DFT results

[PET-MAD-S 1.6 (machine-learned potential)] CdHgS2 in P3m1, -1% uniaxial strain along [0001] (remark: without LO-TO splitting): highest optical phonon frequency at Γ = 288 cm-1
[GGA-PBEsol] PdSeS in P21/c (remark: doubtful): lattice parameter b = 7.604 Å, c = 5.589 Å